We ran MACE-MPA-0+D3(BJ) (machine-learned potential) on montroydite (HgO) (Pnma) and found that its E_form is -0.46 eV atom⁻¹. When it is measured, the formation enthalpy is -90.8 kJ/mol (red, 298.15 K). We ran GW (G₀W₀@PBE) on GeS4Sn (P-3m1, no. 164) (+3.38% shear strain between [11-20] and [0001]) and found that its theoretical band gap Eg is 1.24 eV.